Simulation summary

[DFT (PBE)] BaSrBi₆ in P4/mmm, lutetium dopant on a barium site, 1 in 4 (remark: doubtful: it includes the strain energy of another functional's geometry): substitutional energy = 1.29 eV